Computed values

compound  symmetry  theory  average of the 2 shortest interatomic distances from the Al site [Å]
AgAlB4C4  P2/m  PBE  2.093